| Formula | Space group | Functional | Result |
|---|---|---|---|
| HfSnB | P-3m1 | r²SCAN | compression modulus 123 GPa |
| orthorhombic Nb8Si11As5 | Amm2, #38 | r²SCAN | compression modulus 162 GPa |
| D022 Mn3Ge | - | r²SCAN | density 7.68 g/cm^3; formation energy ΔE_cp relative to the most competing phases -3 meV atom⁻¹; cohesive energy E_c 3.55 eV atom⁻¹; N(E_F) 0.48 per eV per atom |
| trigonal Sr2Mg3AgAs4 | P3m1, #156 | r²SCAN | compression modulus 53 GPa |